Computed values

formula; space group; system; method; remark; apparent carrier concentration from the magnitude of the mean Hall coefficient at 295 K [×10²² cm⁻³]; μH/λ at 295 K (mean free path λ in nm) [cm2/V·s]
Li5 Sn2; No. 166; r2SCAN structure; r²SCAN + Boltzmann transport with a constant mean free path; this method missed its lab check; 2.32; 1.08
Bi1 Ni2 Y5; No. 140; r2SCAN structure; r²SCAN + Boltzmann transport with a constant mean free path; "this method missed its lab check; the bands' parts of the mean Hall coefficient nearly cancel, so unequal scattering could change even its sign"; 5.23; 0.395
H1 Pd3 Tl1; No. 221; r2SCAN structure; HSE06 + Boltzmann transport with a constant mean free path; "the same calculation in r2SCAN missed its lab check; the mean Hall coefficient's sign depends on the scattering that is assumed"; 17.0; 0.0777
Cd3 In1; No. 221; r2SCAN structure; LAK + Boltzmann transport with a constant mean free path; "the same calculation in r2SCAN missed its lab check; the lattice has imaginary phonons at 295 K in one or more functionals"; 31.8; 0.233
Sc3SnC; Pm-3m; r2SCAN structure; LAK + Boltzmann transport with a constant mean free path; the same calculation in r2SCAN missed its lab check; 1.64; 1.90
Nb2CS MAX phase; P63/mmc; r2SCAN structure; HSE06 + Boltzmann transport with a constant mean free path; "the same calculation in r2SCAN missed its lab check; so anisotropic that a polycrystal's value can lie far from the mean"; 6.69; 0.771
B2 C1 La1 Pt2; No. 139; r2SCAN structure; r²SCAN + Boltzmann transport with a constant mean free path; this method missed its lab check; 2.54; 1.91
Hf1 Ni1 Si1; No. 62; r2SCAN structure, axes b < a < c; r²SCAN + Boltzmann transport with a constant mean free path; "this method missed its lab check; the bands' parts of the mean Hall coefficient nearly cancel, so unequal scattering could change even its sign"; 0.176; 3.15
V2AlC MAX phase; No. 194; r2SCAN structure; r²SCAN + Boltzmann transport with a constant mean free path; "this method missed its lab check; so anisotropic that a polycrystal's value can lie far from the mean"; 9.21; 0.585
Hf5Sn4; P63/mcm; r2SCAN structure; r²SCAN with spin–orbit coupling + Boltzmann transport with a constant mean free path; "the same calculation in r2SCAN missed its lab check; so anisotropic that a polycrystal's value can lie far from the mean"; 2.17; 1.18
CaPd2Al3; P6/mmm; r2SCAN structure; r²SCAN with spin–orbit coupling + Boltzmann transport with a constant mean free path; the same calculation in r2SCAN missed its lab check; 5.67; 0.611
HfNi2Si2; I4/mmm; r2SCAN structure; HSE06 + Boltzmann transport with a constant mean free path; the same calculation in r2SCAN missed its lab check; 8.94; 0.711
ScCu4Sn; F-43m; r2SCAN structure; HSE06 + Boltzmann transport with a constant mean free path; "the same calculation in r2SCAN missed its lab check; the lattice has imaginary phonons at 295 K in one or more functionals"; 2.81; 1.79
CuZr2S4; Fd-3m; r2SCAN structure; PBEsol + Boltzmann transport with a constant mean free path; the same calculation in r2SCAN missed its lab check; 0.766; 3.71
Rh1 Sr2; No. 225; r2SCAN structure; HSE06 + Boltzmann transport with a constant mean free path; "the same calculation in r2SCAN missed its lab check; the lattice has imaginary phonons at 295 K in one or more functionals"; 7.61; 0.485
C1 Nb2 P1; No. 194; r2SCAN structure; PBEsol + Boltzmann transport with a constant mean free path; the same calculation in r2SCAN missed its lab check; 5.51; 0.922
Ge3 I5 La6; No. 12; r2SCAN structure, axes b < c < a; r²SCAN + Boltzmann transport with a constant mean free path; "this method missed its lab check; without dispersion, so weakly bound layers or chains may lie too far apart; so anisotropic that a polycrystal's value can lie far from the mean"; 0.257; 3.35
In1 Pt2 Zr1; No. 225; r2SCAN structure; r²SCAN with spin–orbit coupling + Boltzmann transport with a constant mean free path; "the same calculation in r2SCAN missed its lab check; the lattice has imaginary phonons at 295 K in one or more functionals"; 82.1; 0.0739
Ir1 Te2; No. 12; r2SCAN structure, axes b < c < a; PBEsol + Boltzmann transport with a constant mean free path; "the same calculation in r2SCAN missed its lab check; so anisotropic that a polycrystal's value can lie far from the mean"; 1.66; 0.676
Au1 Mg3; No. 185; r2SCAN structure; r²SCAN + Boltzmann transport with a constant mean free path; "this method missed its lab check; may not be converged; the bands' parts of the mean Hall coefficient nearly cancel, so unequal scattering could change even its sign"; 6.41; 0.597
Ga2 Lu1 Ni1; No. 63; r2SCAN structure, axes a < c < b; r²SCAN + Boltzmann transport with a constant mean free path; this method missed its lab check; 1.63; 2.32
ThCr2Si2-type SrPd2Sb2; -; r2SCAN structure; r²SCAN + Boltzmann transport with a constant mean free path; "this method missed its lab check; the bands' parts of the mean Hall coefficient nearly cancel, so unequal scattering could change even its sign"; 12.2; 0.332
TiP-type HfAs; -; r2SCAN structure; HSE06 + Boltzmann transport with a constant mean free path; the same calculation in r2SCAN missed its lab check; 0.471; 4.64
H1 Pd1; No. 225; r2SCAN structure; PBEsol + Boltzmann transport with a constant mean free path; "the same calculation in r2SCAN missed its lab check; the lattice has imaginary phonons at 295 K in one or more functionals"; 23.1; 0.304